Task: estimate the PBE+SOC result for a 2D sheet of Sb₂SnTe₄ (+2% in-plane biaxial strain).
Answer: electron affinity 4.60 eV

Task: estimate the RPBE result for a 2D sheet of AsScSe₂Te (remark: doubtful).
Answer: electron affinity 3.87 eV